Computed values

1. Ti substituting for Ni at the Σ5 (310)[001] symmetric tilt grain boundary in CsCl-type NiAl, substituting on the most compressed Ni site, one solute atom per 0.78 nm²: r2SCAN meta-GGA (remark: not checked against measurements) segregation energy from a substitutional site in bulk NiAl (negative if bound) -0.29 eV